Computed values

copper niobium oxide (CuNbO3) in C2/m, +2% biaxial strain in the (001) plane, other dimensions held by r2SCAN → elastic strain energy 4.429 meV atom⁻¹, mean in-plane stress (negative in compression) 2.609 GPa
HfPt2S2Se4 in P3m1 by HSE06+D3(BJ) → computed minimum direct energy gap 1.521 eV